Simulation summary

Calculations on Ni(CH2CHCH2)Cp adsorbed on Al/Ni-terminated NiAl(110) precovered with 0.6 Ni(Cp) per nm² (1.64 nm² cell) with rev-vdW-DF2 yield a longest nickel-carbon bond length in the adsorbate of 2.19 Å and a longest C-C bond length in the adsorbate of 1.44 Å.